Computed values

CsTa14W20Sb4 [P4/mmm, #123] / r²SCAN / calculated density: 15.23 g/cc / E$_{hull}$ (compound itself excluded from the hull): 33 meV per atom / cohesive energy: 7.35 eV/atom / D(E$_{F}$): 0.34 per eV per atom